Simulation summary

crystal; system; functional; remark; result
HfO2:Y,F (P21/c monoclinic) with 3.12% cation-site Y and 1.56% anion-site F; relaxed lattice parameters and positions (zero stress), one Hf31YO63F SQS, no configurational averaging; r2SCAN+rVV10; -; "effective coordination number of yttrium 6.9; mean interatomic distance from Y to its bonded neighbors 2.237 angstrom; effective coordination number of hafnium 6.7; mean interatomic distance from Hf to its bonded neighbors 2.127 angstrom; effective coordination number of oxygen 3.4; mean interatomic distance from O to its bonded neighbors 2.129 angstrom"
LaF3(0001); reaction La* + 3 F* + NMe3(g) → La vacancy + LaF3(NMe3)(g) at a top La atom (originally bonded to 9 F), 1.33 nm² cell; HSE06-D3(BJ)//r2SCAN+rVV10; not checked against measurements; overall reaction energy per atom removed 4.78 eV
the aqueous equilibrium [TiCl(OH)3(H2O)2] + Cl⁻ + H⁺ ⇌ [TiOCl2(H2O)3] + H2O; -; ωB97M-V/SMD//B3LYP-D4 with 12 explicit outer waters plus a DLPNO-CCSD(T) correction found without them; not checked against measurements, and ωB97M-V/SMD's mean absolute error on binding constants is 1.8 log units; log K_eq at 25 °C 12.0
AlN(10-10), with one NH2 on each top Al and one H on each top N; "band of the Al-N stretch of NH2 bonded to Al (mixed with the rock of NH2 bonded to Al; motion of the slab's own bonds; the higher in wavenumber of 2 such; one mode per cell) at the reacting site before the step N-H* + MoO2Cl2 → N-MoO2Cl* + HCl, 0.9 nm² cell"; PBEsol; -; mean bond distance of the stretching bonds 1.843 angstrom